Simulation summary

Formula  Space group  System  Functional  Remark  Result
Tl$_3$SbF$_6$  R3  -  SevenNet-l3i5 (machine-learned potential)  -  average volume per atom 22 A^3/atom
TaRh  Cmmm  -  SOGGA  -  average volume per atom 15 A^3/atom
VCuCd2  P4/mmm  -  PET-OMat-S (machine-learned potential)  not the ground state  shear modulus (VRH average) 32.38 GPa; isotropic Young's modulus in the Voigt–Reuss–Hill (VRH) scheme 84.98 GPa; c$_{11}$ 102.5 GPa; c$_{12}$ 60.91 GPa; c$_{13}$ 63.28 GPa; c$_{33}$ 99.60 GPa
USSe  Pnma  +1% uniaxial deformation along [100]  hybrid DFT (HSE06)  doubtful  computed VBM–CBM gap 0.2 eV
RbPbAs  P6$_3$mc  -  hybrid DFT (HSE06)  -  computed direct band gap 0.833 eV; hole conductivity effective mass (directional harmonic mean) 0.387 m_e
Pd$_3$Cd  Pm$\bar{3}$m  in the unit cell of Pd$_3$In  DFT-PBEsol  -  compression modulus 159 GPa
kyanite (Al2SiO5)  P-1  -0.8% uniaxial strain along [100]  DFT (r2SCAN)  -  maximum distance from O to its first-shell neighbors 1.984 Å; mean transverse normal strain 0.148 %
BaGa$_4$O$_7$  Pmn2$_1$  -  DD-r2SCANH  -  computed direct band gap 6.117 eV